Computed values

PBE+D3(BJ) predicts that a neutral As vacancy (site 2 of 2) in Al4PAs3 (Amm2) (32-atom cell, from the pure elements) (remark: doubtful: it includes the strain energy of another functional's geometry) has an E_f of 4.0 eV.